Simulation summary

| Crystal | Case | Method | Remark | Result |
|---|---|---|---|---|
| dissociation of adsorbed AlF2 into adsorbed AlF and F on the Al/Ru-terminated RuAl(110) surface | - | harmonic transition-state theory on RPBE//rev-vdW-DF2 | - | lg(k_fwd/s⁻¹) at 200 °C 8.0; lg(k_fwd/s⁻¹) at 300 °C 8.9; lg(k_fwd/s⁻¹) at 400 °C 9.5; log10 of the reverse rate constant in s⁻¹ at 300 °C, per site at unit coverages 12.7 |
| reaction CF* → C* + F* on Ru(0001) precovered with 3.9 CN per nm² | simulation cell of 1.02 nm² in the surface plane | harmonic transition-state theory on RPBE//rev-vdW-DF2 | - | lg(k_fwd/s⁻¹) at 200 °C -1.1; lg(k_fwd/s⁻¹) at 300 °C 1.4; lg(k_fwd/s⁻¹) at 400 °C 3.1; log10 of the reverse rate constant in s⁻¹ at 300 °C, per site at unit coverages 3.9 |
| N2H4* dissociation to 2 NH2* on Rh(211) pre-covered with 5.6 Cl atoms/nm² | simulation cell of 1.07 nm² in the surface plane | harmonic transition-state theory on optB88-vdW//rev-vdW-DF2 | the same calculation in rev-vdW-DF2 missed its lab check on clean surfaces' barriers | lg(k_fwd/s⁻¹) at 200 °C 7.5; lg(k_fwd/s⁻¹) at 300 °C 8.7; lg(k_fwd/s⁻¹) at 400 °C 9.6; log10 of the reverse rate constant in s⁻¹ at 300 °C, per site at unit coverages 1.0 |
| reaction SiH2I2* → SiH2I* + I* on Si-terminated tetragonal MoSi2(112) precovered with 3.6 (Cp) per nm² | simulation cell of 1.65 nm² in the surface plane | harmonic transition-state theory on RPBE//rev-vdW-DF2 | the layer rearranges into a higher form than its reference, and a lower one may exist; the search may have missed a lower arrangement of the layer; the reactant is unbound in this method, so this means little | lg(k_fwd/s⁻¹) at 200 °C -8.7; lg(k_fwd/s⁻¹) at 300 °C -5.1; lg(k_fwd/s⁻¹) at 400 °C -2.5 |
| the reaction Si2H6* → 2 SiH3* on Si/Ti-terminated Ti5Si3(0001) | - | harmonic transition-state theory on rev-vdW-DF2 | this method missed its lab check on barriers; the program warned about an electronic state; it probably has a faster way to split; no saddle, as the path falls straight to the products | lg(k_fwd/s⁻¹) at 200 °C 11.9; lg(k_fwd/s⁻¹) at 300 °C 11.7; lg(k_fwd/s⁻¹) at 400 °C 11.7; log10 of the reverse rate constant in s⁻¹ at 300 °C, per site at unit coverages -2.4; log10 of the reactive sticking probability at 300 °C 0.0 |
| elementary step SiH3CH3* → SiH2CH3* + H* on the Ni/Si-terminated NiSi(111) surface precovered by 1.3 iPr-amd nm⁻² | 1.54 nm² cell, iPr-amd: N,N'-diisopropylacetamidinate | harmonic transition-state theory on rev-vdW-DF2 | this method missed its lab check on clean surfaces' barriers; an adsorbed state may be short-lived; only an estimate, as no saddle converged | lg(k_fwd/s⁻¹) at 200 °C 9.9; lg(k_fwd/s⁻¹) at 300 °C 10.2; lg(k_fwd/s⁻¹) at 400 °C 10.4 |
| the reaction Hf(cyclo[C(CH2)CHCHCHCH])* → Hf* + cyclo[C(CH2)CHCHCHCH]* on Hf/N-terminated HfN(100) | - | harmonic transition-state theory on rev-vdW-DF2 | this method missed its lab check on barriers; DFT didn't follow the whole path | lg(k_fwd/s⁻¹) at 200 °C -5.2; lg(k_fwd/s⁻¹) at 300 °C -2.0; lg(k_fwd/s⁻¹) at 400 °C 0.2; log10 of the reverse rate constant in s⁻¹ at 300 °C, per site at unit coverages 7.6 |
| Pt(CH3)(CO)* fragmentation step giving Pt(CO)* + CH3* on an Pt(111) slab | - | harmonic transition-state theory on r²SCAN+rVV10//rev-vdW-DF2 | the same calculation in rev-vdW-DF2 missed its lab check on barriers | lg(k_fwd/s⁻¹) at 200 °C 8.2; lg(k_fwd/s⁻¹) at 300 °C 8.9; lg(k_fwd/s⁻¹) at 400 °C 9.4; log10 of the reverse rate constant in s⁻¹ at 300 °C, per site at unit coverages 8.6 |